* HfIrCoIn in F-43m: DFT (PBEsol) bulk modulus B 193 GPa
* NbCoAl in Pnma: MACE-MPA-0 (machine-learned potential) bulk modulus B 177 GPa
* PbZnTe2 in R3m: MACE-MPA-0+D3(BJ) (machine-learned potential) bulk modulus B 26 GPa
* BaCaZnBi2 in Cmc21: PET-OMat-S (machine-learned potential) bulk modulus B 31 GPa
* ordered Sr0.5Ca0.5Co2B2 in F222: MACE-MPA-0 (machine-learned potential) bulk modulus B 134 GPa
* Hf3TaSiC in Aem2: r2SCAN meta-GGA bulk modulus B 180 GPa
* SrMg2PtIn in I4mm: PET-OMAD-S (machine-learned potential) bulk modulus B 48 GPa
* TiNiAl2 in P3m1: PET-OMat-S (machine-learned potential) bulk modulus B 112 GPa
* B2Al8P2SbAs7 in Pm: MACE-MPA-0 (machine-learned potential) bulk modulus B 81 GPa
* BaSr2CaSb2O in I4mm: MACE-MPA-0 (machine-learned potential) bulk modulus B 35 GPa
* Be2AsN3 in Cmc21: r2SCAN meta-GGA bulk modulus B 202 GPa
* PtPdTe2Se2 in P21/c: PET-MAD-S 1.6 (machine-learned potential) bulk modulus B 90 GPa
* Ca3PdGa3Ge2 in P-62m: MACE-MPA-0 (machine-learned potential) bulk modulus B 53 GPa
* VNbO4 in Pbcn: PET-OMat-S (machine-learned potential) bulk modulus B 208 GPa
* CsIBrF in I4/mmm: PET-MAD-S 1.6 (machine-learned potential) bulk modulus B 19 GPa
* Cu2HfSeS2 in P21/m: PET-MAD-S 1.6 (machine-learned potential) bulk modulus B 51 GPa